{"compound": "NdB3O6", "space_group": "C2/c, monoclinic", "system": "N substitutional on O (N_O), site 8f at 0.11 0.11 0.71", "method": "r2SCAN with HSE06 band edges", "remark": "4f levels left out", "transition level above valence band (0/-1) [eV]": 2.65, "transition level below conduction band (0/-1) [eV]": 4.73}
{"compound": "NiAs-type ScTe(10-10) surface", "system": "Te-terminated, with 2 Sc beneath", "method": "r2SCAN+rVV10", "work function [eV]": 3.77}
{"compound": "Hg2GeO4", "space_group": "Fddd, orthorhombic", "system": "Li substitutional on Hg (Li_Hg)", "method": "DD-RSH-CAM", "remark": "further charges may be stable", "transition level above valence band (+1/-1) [eV]": 1.34, "transition level below conduction band (+1/-1) [eV]": 1.84}
{"compound": "Y4Zr3O12", "space_group": "P-1", "system": "(001) surface, ending in 2 O over Zr, from the bulk band edges", "method": "r2SCAN", "ionization potential [eV]": 6.97}